DFT results

baddeleyite-type hafnium oxide, W incorporated on the Hf sublattice neighboring an O monovacancy (WHf–VO), charge -2, spin 1, on the O site with 3 Hf at a mean 2.08 Å, about C1 symmetry, nucleus: W with 4 O at 2.06 to 2.18 Å and 2 Hf at 2.75 to 2.77 Å, part of the defect and with the most spin / HSE06 (remark: transition-metal guests' couplings missed their lab check; the ground state is unsure; much of the isotropic part may be the PAW potential's error; the PAW potential made test molecules' isotropic parts too large; the orbital term is left out, and may be large; the isotropic part lacks core polarization; in a test radical the isotropic part was over 25% off the all-electron value) / ¹⁸³W isotropic hyperfine coupling constant -78.5 MHz